Calculated properties

| Crystal | Space group | System | Theory | Result |
|---|---|---|---|---|
| TiTa₂Mo₅ | I4/mmm | neutral missing molybdenum atom (v_Mo) (next to 8 Mo), 32-atom supercell | r2SCAN+SOC | density of states within about 0.4 eV of the Fermi level 0.857 states/eV per atom |
| SrMgZn₂F₈ | Cmmm | (010) slab, film 10.6 angstroms in thickness | HISS | calculated band gap 7.7 eV |